Simulation summary

| crystal | space group | case | method | remark | result | experiment |
|---|---|---|---|---|---|---|
| tetradymite-type Bi2Te2Se | R-3m | Mn_Bi | r²SCAN+rVV10 with HSE06 band edges | - | number of unpaired electrons in the +1 charge state 3; number of unpaired electrons in the 0 charge state 4; number of unpaired electrons in the -1 charge state 5 | - |
| NbMnGe | P-62m | (10-10) surface, ending in NbMnGe over Mn and, on the other side, ending in Mn over Ge | r2SCAN | - | averaged surface energy E_surf 2.05 J m-2; azimuthally averaged mean surface stress (tensile > 0) 2.2 N/m | - |
| double perovskite Sr2HoRuO6 | - | (010) face, O termination above O and Sr | r2SCAN | 4f levels left out | position of filled surface states above the valence band edge 0.23 eV; isotropic surface stress f (tensile positive) 0.4 N/m | - |
| Ba6BiSe4 | Cmcm | (130) face, half a plane of BaBi termination above Ba | r²SCAN+rVV10 | - | Δz of surface Bi (positive away from the slab center) -0.32 Å; Δz of surface Ba (positive away from the slab center) -0.17 Å | - |
| Ba8Al10O5(BO3)12 | P-1 | (101) surface, ending in 2 Al (out of Al2O3B3) over 2 O (out of O3B), 2 O, OB (out of O3B), O3B3 (out of Al2O3B3) and O, from the bulk band edges | HSE06 | - | ionisation energy 7.99 eV | - |
| Sr2Sc2(B2O5)(BO3)2 | P-1 | V_O, site 2i at 0.04 0.24 0.56 | r²SCAN with HSE06 band edges | - | emission FWHM at 300 K for hole capture in charge state 0 0.91 eV | - |
| C49 ZrSi2 | - | (001) face, ZrSi2 termination above ZrSi2 | r2SCAN | - | E_vac − EF 4.38 eV | ZrSi2 (Cmcm): work function 3.9 eV (approximate mid-value of reported values) |
| Sr3Se2S | P-3m1 | (10-12) surface, ending in Sr3Se2S over Sr3Se2S, from the bulk band edges | HSE06 | - | electron affinity (EA) 1.92 eV | - |
| FeGaAl | Pmmm | (010) surface, ending in FeAl over Ga | r2SCAN | - | E_vac − EF 4.84 eV | - |
| SrSnO3 | Imma | (011) face, Sr termination above 2 O, from the bulk band edges | r2SCAN | - | electron affinity (EA) 2.58 eV | - |
| LaPO4 | P6222 | (21-30) face, O (out of La2P2O2) termination above LaPO3 (out of LaPO6), O, LaPO2 (out of La2P2O2), O, LaPO5 (out of LaPO6) and O, from the bulk band edges | HSE06 | - | electron affinity (EA) 1.37 eV | - |
| La2TiO5 | Pnma | Cl_O, site 4c at 0.26 0.25 0.38 | r²SCAN with HSE06 band edges | - | charge-state transition level (+1/0) referenced to the VBM 4.09 eV; charge-state transition level (+1/0) under the CBM 1.04 eV; charge-state transition level (0/−1) referenced to the VBM 4.26 eV; charge-state transition level (0/−1) under the CBM 0.86 eV | - |